Computed values

ordered SrSe₀.₅S₀.₅ [P4/mmm, #123] by DFT (PBE) (remark: doubtful: it includes the strain energy of another functional's geometry) => energy relative to the composition-weighted average of SrSe and SrS in their Fm-3m forms 14.27 meV/atom
NiSi2, (111) film, about 12 Å thick by DFT (PBEsol) => E_vac − E_F 4.6 eV
CdPb₂S₂Se [P3m1, #156] by DFT (PBE) => lattice parameter a 4.176 Å, unit cell dimension c 10.22 Å
PbSiAs₂ [R3m, #160] by SevenNet-0+D3(BJ) (machine-learned potential) (remark: without LO-TO splitting) => maximum zone-center phonon frequency (no LO-TO splitting) 388 1/cm
lanthanum dodecaboride (LaB₁₂) [Fm-3m, #225], (001) surface, t_film = 11.4 Å by PBE+D3 => DOS near E_F (about ±0.2 eV) 0.207 states/eV per atom
ZnSiN2 [P3m1] by HSE06@PBE => calculated energy gap 2.1 eV
SnBiSbTe4 [R3m], neutral Te interstitial, 28-atom cell, from the pure elements by r²SCAN+rVV10 (remark: doubtful: it includes the strain energy of another functional's geometry) => defect formation enthalpy ΔH_f 1.9 eV
fcc copper, (111) surface, t_film = 22.7 Å by DFT (PBEsol) => E_surf 1.6 J m-2; vs measured: Cu (Fm-3m): mean surface energy = 1.67 J/m² (solid-vapour, used for boundary data at 1065 C)
tungstenite (tungsten(IV) sulfide) [P6₃/mmc, #194], freestanding sheet, thickness 1 layer by rev-vdW-DF2 => cleavage energy E_cl 0.4 J m-2
AlIn₂Sb₃ [I-4m2, #119], neutral antisite Al on the In sublattice, simulation box of 30 atoms by DFT (PBE) => average outward breathing displacement of the defect's nearest neighbours -0.131 Å, displacement d_max of the most displaced host atom 0.136 Å
Zn3Ge [I4/mmm], (100) surface, 6.0 Å film by PET-OMat-S (machine-learned potential) => E_surf 0.6 J m-2
Ag3In, (10-10) film, about 8 Å thick by DFT (PBEsol) => lattice parameter a 3.009 Å, lattice parameter b 9.253 Å, avg. NN distance r_NN 2.828 Å, thickness excluding van der Waals radii 6.035 Å
PtK₂S₂ [Immm, #71], (010) surface, t_film = 13.7 Å by LAK => calculated smallest valence-to-conduction band gap at the same k-point 1.532 eV
Hg₃MgS₂O₂ [P3m1, #156] by MACE-MPA-0 (machine-learned potential) => compression modulus 57 GPa
MoRe3S4Te4 [R3m], neutral S-on-Re antisite, 48-atom cell by DFT (PBE) => DOS near E_F (about ±0.4 eV) 0.308 states/eV per atom
MoWS₂Se₂ [P-6m2, #187], Te incorporated on the Se sublattice, on 1 of 8 sublattice sites by rev-vdW-DF2 => substitutional energy 1.0 eV